Simulation summary

Formula; Symmetry; Case; Functional; Remark; Result
ScZnAlO4; No. 160; under biaxial strain of +2% in the (0001) plane, other dimensions fixed; rigid-ion Morse (force field); -; "strain energy E_s 11.38 meV atom⁻¹; average in-plane stress (tensile positive) 8.098 GPa"
As2Te3; No. 12; +0.8% uniaxial deformation along [100]; PBE+D3(BJ); -; "strain energy E_s 0.262 meV atom⁻¹; uniaxial stress σ (positive in tension) 0.376 GPa"
ordered Ba0.5Sr0.5TiO3; No. 8; under biaxial strain of +1.6% in the (010) plane, other dimensions fixed; GGA-PBEsol; -; "strain energy E_s 5.483 meV atom⁻¹; average in-plane stress (tensile positive) 4.519 GPa"
La2YLuO6; No. 156; +0.5% uniaxial deformation along [11-20]; CHGNet 0.3.0 (machine-learned potential); -; "strain energy E_s 0.015 meV atom⁻¹; uniaxial stress σ (positive in tension) 0.031 GPa"
defect pyrochlore CsW2O6; -; biaxially strained by -1.5% in the (001) plane; PET-MAD-S 1.6 (machine-learned potential); -; "strain energy E_s 4.837 meV atom⁻¹; average in-plane stress (tensile positive) -3.495 GPa"
Zn4Sn2SiGeN8; P1; -1% biaxial strain in the (001) plane; SevenNet-0 (machine-learned potential); -; "strain energy E_s 2.084 meV atom⁻¹; average in-plane stress (tensile positive) -2.672 GPa"
Ti2PtNiSi4; No. 6; biaxially strained by +0.8% in the (001) plane; MACE-MPA-0 (machine-learned potential); -; "strain energy E_s 0.512 meV atom⁻¹; average in-plane stress (tensile positive) 0.701 GPa"
W3Ag; No. 10; biaxially strained by +2% in the (010) plane; PET-OMAD-S (machine-learned potential); -; "strain energy E_s 15.93 meV atom⁻¹; average in-plane stress (tensile positive) 7.656 GPa"
Ru3Ni; Cmc21; -2% uniaxial strain along [001]; PET-OMat-S (machine-learned potential); -; "strain energy E_s 6.067 meV atom⁻¹; uniaxial stress σ (positive in tension) -7.486 GPa"
ordered W0.5Mo0.5S1.5Te0.5; No. 156; biaxially strained by +1.5% in the (0001) plane; PBE+D3(BJ); -; "strain energy E_s 6.102 meV atom⁻¹; average in-plane stress (tensile positive) 3.431 GPa"
TiGeSiO6; P2; -3.6% uniaxial strain along [001], other dimensions held; r²SCAN; doubtful; strain energy E_s 10.10 meV atom⁻¹
ordered Sc0.5Al0.5N; No. 123; biaxially strained by +2% in the (110) plane; GGA-PBE; -; "strain energy E_s 9.791 meV atom⁻¹; average in-plane stress (tensile positive) 7.499 GPa"
ordered Sn0.75Si0.25O2; No. 12; biaxially strained by +0.5% in the (001) plane; rigid-ion Morse (force field); -; "strain energy E_s 0.609 meV atom⁻¹; average in-plane stress (tensile positive) 1.776 GPa"
α-rhombohedral B; -; +1.5% uniaxial deformation along [1-100]; GGA-PBEsol; -; "strain energy E_s 2.103 meV atom⁻¹; uniaxial stress σ (positive in tension) 6.393 GPa"
ZnSiO3; R32; -1% biaxial strain in the (0001) plane; GGA-PBE; -; "strain energy E_s 3.083 meV atom⁻¹; average in-plane stress (tensile positive) -5.051 GPa"
ordered Ge0.625Si0.375; No. 8; +4.5% strain along the [100] axis, no transverse cell relaxation; PET-MAD-S 1.6 (machine-learned potential); -; "strain energy E_s 18.56 meV atom⁻¹; uniaxial stress σ (positive in tension) 5.947 GPa"
AlB2-type VB2; -; +0.8% uniaxial deformation along [1-100]; PET-OMat-S (machine-learned potential); -; "strain energy E_s 0.963 meV atom⁻¹; uniaxial stress σ (positive in tension) 4.851 GPa"
HfSeTe; P2/m; +1.2% uniaxial strain along [100]; PBE+D3(BJ); -; "strain energy E_s 0.467 meV atom⁻¹; uniaxial stress σ (positive in tension) 0.493 GPa"
ordered Mg0.5Zn0.5O; No. 156; biaxially strained by +1.5% in the (0001) plane; rigid-ion Morse (force field); -; "strain energy E_s 2.181 meV atom⁻¹; average in-plane stress (tensile positive) 1.799 GPa"
SnSi2Ge3; I-4m2; +3% biaxial strain in the (001) plane, other dimensions held; GGA-PBEsol; -; "strain energy E_s 19.25 meV atom⁻¹; average in-plane stress (tensile positive) 4.168 GPa"
WMoCSi; No. 25; biaxially strained by +1% in the (100) plane; PET-OMAD-S (machine-learned potential); -; "strain energy E_s 2.347 meV atom⁻¹; average in-plane stress (tensile positive) 3.009 GPa"
WSeTe; -; sheet, -1.2% biaxial strain in its plane; PET-MAD-S 1.6 (machine-learned potential); -; "strain energy E_s 2.598 meV atom⁻¹; average in-plane stress σ_2D (+ tensile, − compressive) -1.052 N/m"
ordered CdSe0.5S0.25Te0.25; No. 25; +3% uniaxial deformation along [100]; Stillinger-Weber (force field); -; "strain energy E_s 5.528 meV atom⁻¹; uniaxial stress σ (positive in tension) 2.106 GPa"
WSSe; -; sheet, strained -2.4% along both in-plane axes; PET-OMAD-S (machine-learned potential); -; "strain energy E_s 18.87 meV atom⁻¹; average in-plane stress σ_2D (+ tensile, − compressive) -4.483 N/m"